DFT results

MACE-MPA-0 (machine-learned potential) gives ScAl3Se4Te2 (C2) a highest zone-centre vibration of the computed cell of 316.3 cm⁻¹. HSE06 predicts that LaO3Y (P-6m2) has a lattice constant a of 6.136 Å, a lattice constant c of 3.136 Å, a density of 4.478 g/cm³, a mean distance to the nearest neighbour of 2.331 Å and a mean distance from Y to its 6 nearest neighbours of 2.307 Å. r²SCAN gives a (1 1 0)-oriented surface of AlAu2 (Fm-3m) (slab thickness = 8.5 Å) a density of states within about 0.2 eV of the Fermi level of 0.330 states/eV per atom. PET-OMat-S (machine-learned potential) gives a (0 0 1)-oriented surface of Ga2La5 (C2/c) (slab thickness = 8.7 Å) a surface energy of 0.61 J/m². r²SCAN predicts that La3MnRu5Sb6 (Cmm2) (dopants close together) (remark: doubtful: the cell, or its vacuum, may be too small for this result) has an interaction energy of the pair (negative for attraction) of 0.076 eV. v2-sregTM gives the (0001) surface of Sc4Ir2Rh (R-3m) (14.6 Å film) a density of states within about 0.2 eV of the Fermi level of 0.571 states/eV per atom. r²SCAN gives a Sn_Pt center (site 3 of 3) in tetragonal AlPt3 (P4/mbm) (substitution level 1/24) (remark: doubtful: a label or description may not fit the structure that was computed) a substitution energy of -0.19 eV. EAM (force field) predicts that a (1 0 0)-oriented surface of MoW3 (I4/mmm) (slab thickness = 6.7 Å) has a surface energy of 2.46 J/m². PBEsol predicts that a neutral Cr vacancy in CrTi2ZrN4 (I4/mmm) (32-atom cell, from the pure elements) has a formation energy of 0.56 eV. TM gives As2SSe3Sr (P1) a mean electron effective mass of 0.28 electron masses. r²SCAN predicts that an Ir_Rh center in Pd2Rh (I4/mmm) (substitution level 1/9) has a lattice constant a of 2.736 Å, a lattice constant c of 11.79 Å, a mean distance from the doped site to its 12 nearest neighbours of 2.727 Å and a change in volume per atom of 0.020 %. PBEsol gives a (110) film of Au2MgMn (~9 Å thick, outermost Mg replaced by Al) a net magnetic moment of 1.08 μB per atom. BLYP gives a neutral V_Ni center (next to 6 Al, 4 Ni and 2 Ti) in Al4MoNi2Ti (Pmm2) (32-atom supercell) a density of states within about 0.4 eV of the Fermi level of 0.653 states/eV per atom. HSE06 predicts that AlPt4Sc2Si3 (P-4m2) has a density of states within about 0.4 eV of the Fermi level of 0.395 states/eV per atom. rev-vdW-DF2 gives H3LiOS (C2/m) a mean electron effective mass of 0.50 electron masses. r²SCAN gives a Sn_Si center (8-fold site) in CaNi4Si6 (I-42m) (substitution level 1/18) a lattice constant a of 6.134 Å, a lattice constant c of 8.393 Å, a mean distance from the doped site to its 8 nearest neighbours of 2.673 Å and a change in volume per atom of 2.289 %. r²SCAN gives a (1 1 0)-oriented surface of BiCoCuIn (Pmc21) (slab thickness = 16.1 Å) (remark: doubtful) a work function of 4.21 eV. PBEsol predicts that a (1 1 0)-oriented surface of Fe2Ge (I4/mmm) (slab thickness = 10.8 Å) has a net magnetic moment of 1.51 μB per atom. PBEsol gives a (11-20)-oriented surface of F6PdRb (R-3m) (slab thickness = 7.7 Å) a density of states within about 0.2 eV of the Fermi level of 1.600 states/eV per atom. PBEsol gives a neutral V_O center in NaO2Tl (P63/mmc) (32-atom supercell, elemental reference states) a formation energy of 2.40 eV. In the lab, undoped Ge2In2O7 (C2/m) shows a band gap of 4.43 eV. HSE06 gives a B_Ge center in Ge2In2O7 (Fd-3m) (substitution level 1/8) a calculated widest gap near the Fermi level of 1.275 eV, a calculated gap between filled and empty levels of 0.894 eV, a net spin moment of the cell of 1 μB and a largest spin moment on one atom of 0.526 μB. PBEsol predicts that a Mn_In center in InN (Mn doping level: 4.17%) (remark: doubtful: the moment doesn't fit the electron count, so bands are partly filled on this k-mesh) has a net spin moment of the cell of 3.75 μB and a largest spin moment on one atom of 2.868 μB. evGW@r2SCAN gives a neutral Se_Te center (site 1 of 3) in Ge3SeSnTe3 (Pm) (32-atom supercell) a calculated widest gap near the Fermi level of 0.455 eV and a calculated gap between filled and empty levels of 0.455 eV. r²SCAN predicts that a (1 1 0)-oriented surface of InMgSc2 (Pmmm) (slab thickness = 5.2 Å) has a work function of 3.76 eV.